First-principles data

crystal; space group; theory; result
KAuTe; Cmcm; rev-vdW-DF2; energy of formation -0.61 eV per atom
ReGaSi; I4mm; r2SCAN; "density 11.54 g/cm³; energy above competing phases 7 meV/atom; cohesive energy 5.29 eV/atom"